According to SevenNet-l3i5 (machine-learned potential), Ag2F8Sb [C2/m] has a lowest zone-centre optic mode frequency (negative when imaginary) of 32.37 cm^-1.
At the GGA-PBEsol level, FeMn3Ni2 [P4/mmm] shows a lowest zone-centre optic mode frequency (negative when imaginary) of 147.1 cm^-1.
At the PET-OMat-S (machine-learned potential) level, AcBi2KLi2 [P-3m1] shows a lowest zone-centre optic mode frequency (negative when imaginary) of 57.95 cm^-1.
At the PET-OMat-S+D3(BJ) (machine-learned potential) level, Ga3InSSe3 [Pm] shows a lowest zone-centre optic mode frequency (negative when imaginary) of 42.06 cm^-1.
At the GGA-PBEsol level, BiOS [I4/mmm] shows a lowest zone-centre optic mode frequency (negative when imaginary) of 59.66 cm^-1.
According to GGA-PBEsol, Au2CuSn3 [P6_322] has a lowest zone-centre optic mode frequency (negative when imaginary) of 31.05 cm^-1.
At the PET-OMat-S (machine-learned potential) level, Ga4InPSb4 [R3m] shows a lowest zone-centre optic mode frequency (negative when imaginary) of 28.90 cm^-1.
According to GGA-PBEsol, Al2Co3Mn [P4/mmm] has a lowest zone-centre optic mode frequency (negative when imaginary) of 161.3 cm^-1.